## (11-20) GaBAs2 surface (R3m), 3.7 Å thin film
PBE results
CBM depth below vacuum: 4.09 eV

## SnGeTe2 (Cm), (010) surface, 6.5 Å film
rev-vdW-DF2 results
CBM depth below vacuum: 4.23 eV

## B2NP (P3m1), (11-20) surface, 8.7 Å film
PBEsol results
CBM depth below vacuum: 3.97 eV

## InAlP2, (11-20) thin film, approx. thickness: 8 Å, orientation: {110} (parent cubic basis), substitution: As for outermost P
HSE03 results
CBM depth below vacuum: 3.77 eV